Simulation summary

* AsS3Sc6 (#11): r2SCAN meta-GGA average atomic basin volume of scandium from Bader analysis 14.9 Å³, average atomic basin volume of arsenic from Bader analysis 29.9 Å³, average atomic basin volume of sulfur from Bader analysis 25.9 Å³
* BBaF6In (#1): r2SCAN meta-GGA average atomic basin volume of barium from Bader analysis 24.2 Å³, average atomic basin volume of indium from Bader analysis 29.9 Å³, average atomic basin volume of boron from Bader analysis 1.0 Å³, average atomic basin volume of fluorine from Bader analysis 14.9 Å³
* C20H20S4Sn (#82): r²SCAN+rVV10 average atomic basin volume of tin from Bader analysis 18.1 Å³, average atomic basin volume of carbon from Bader analysis 11.5 Å³, average atomic basin volume of hydrogen from Bader analysis 6.7 Å³, average atomic basin volume of sulfur from Bader analysis 26.4 Å³
* C28H22Cd3O20P4 (#2): r²SCAN+rVV10 average atomic basin volume of cadmium from Bader analysis 14.3 Å³, average atomic basin volume of hydrogen from Bader analysis 4.7 Å³, average atomic basin volume of carbon from Bader analysis 10.4 Å³, average atomic basin volume of phosphorus from Bader analysis 3.4 Å³, average atomic basin volume of oxygen from Bader analysis 16.6 Å³
* CoIr (#123): r2SCAN meta-GGA average atomic basin volume of cobalt from Bader analysis 9.5 Å³, average atomic basin volume of iridium from Bader analysis 15.8 Å³
* PtTe6V2 (#12): r²SCAN+rVV10 average atomic basin volume of platinum from Bader analysis 20.7 Å³, average atomic basin volume of vanadium from Bader analysis 11.5 Å³, average atomic basin volume of tellurium from Bader analysis 31.8 Å³
* As2BrGd5O10 (#12): r2SCAN meta-GGA average atomic basin volume of gadolinium from Bader analysis 14.9 Å³, average atomic basin volume of arsenic from Bader analysis 14.1 Å³, average atomic basin volume of oxygen from Bader analysis 13.9 Å³, average atomic basin volume of bromine from Bader analysis 30.6 Å³
* CrRh6V3 (#11): r2SCAN meta-GGA average atomic basin volume of vanadium from Bader analysis 9.6 Å³, average atomic basin volume of chromium from Bader analysis 10.3 Å³, average atomic basin volume of rhodium from Bader analysis 16.0 Å³